Simulation summary

We ran r²SCAN with half a core hole on the mean spectrum of 8 random O atoms in amorphous Ga-Zn oxide (Ga:Zn = 2:1) (defect-free, quenched sample 2, 1 eV broadening, energy scale calibrated to ZnO's measured peak) (remark: such values missed their lab check; a learned potential made the glass) and found that its O K-edge absorption onset at a cross section of 0.25 Mb is 532.54 eV, its normalized first moment of the O K-edge XAS spectrum over 528–548 eV is 539.12 eV and its photon energy hν of the single maximum in the O K-edge photoabsorption cross-section is 536.0 eV.